α-cristobalite SiO2(101) with 2.4 OSiMe3 and 2.4 OH per nm², C atom (in a molecule with no bond to the surface; bonded to 2 H and 2 C; one of 2 alike) of intact adsorbed 3-hexyne, coverage 0.61 per nm² by PBEsol ΔSCF on r2SCAN+rVV10 geometries (remark: not checked against measurements; one of several forms of this termination; at best metastable, as a reacted form is lower) → core-level C 1s binding-energy shift (relative to C bonded to 2 H and 2 C in gaseous hexyne) -0.70 eV
aminated monoclinic HfO2(001) (bridging NH2: 3.8 nm⁻², bridging OH: 3.8 nm⁻²), C atom (bonded to 2 C and O) of intact adsorbed hexafluoroacetylacetone (enol), coverage 0.95 per nm² by HSE06 ΔSCF on r2SCAN+rVV10 geometries (remark: not checked against measurements; the surface is metastable, as it has a lower form; at best metastable, as a reacted form is lower; a bond of the surface opens) → ΔE_B(C 1s) vs. C bonded to O and 2 C in Hhfac(g) (heavy-neighbor distances 1.31, 1.36 and 1.52 Å) -3.14 eV